When HgP2 (P63/mmc) is calculated with r2SCAN+rVV10, the magnetic moment is 0.00 μB per atom.
We ran vdW-DF-cx on SbTe2S6 (C2/m, monoclinic) and found that its magnetic moment is 0.00 μB per atom.
When Zr5Ge3 (P6_3/mcm, hexagonal) is calculated with r2SCAN+rVV10, the shear modulus is 83 GPa and the Young's modulus is 205 GPa.
When In4AsP3 (I-42m, tetragonal) is calculated with r2SCAN with spin-orbit coupling, the split-off energy of the valence edge in r2SCAN is 0.158 eV, the spin splitting at the valence edge in r2SCAN is 0.000 meV, the spin splitting at the conduction edge in r2SCAN is 0.000 meV, the linear coefficient of the conduction edge's spin splitting in r2SCAN is 0.00 eV Å and the share of Rashba's pattern in the conduction edge's spins in r2SCAN is 0.00 %.
We ran DFT (r2SCAN) on Ta3NbS6 (P6322) and found that its bulk modulus is 109 GPa.
We ran Boltzmann equation in r2SCAN on Ca3SnN3 (R-3, rhombohedral) and found that its share of the lattice thermal conductivity that is tunnelling between modes at 300 K by the Boltzmann equation in r2SCAN is 8.63 %, its ratio of the best direction's lattice thermal conductivity to the worst's at 300 K by the Boltzmann equation in r2SCAN is 1.31, its lattice thermal conductivity in its worst direction at 300 K by the Boltzmann equation in r2SCAN is 3.57 W/(m K), its mean width of the phonons, as a share of their frequency, at 300 K by the Boltzmann equation in r2SCAN is 2.84 % and its mean lattice thermal conductivity in r2SCAN at 300 K is 4.32 W/(m K).
When the (110) surface of Hf8C3N2 (C2/m, monoclinic) is calculated with DFT (r2SCAN), the surface energy is 2.35 J/m².
We ran r2SCAN+rVV10 on BaSn3S4 (Pm, monoclinic) and found that its lattice thermal conductivity in its best direction at 300 K by the Boltzmann equation in r2SCAN is 1.53 W/(m K).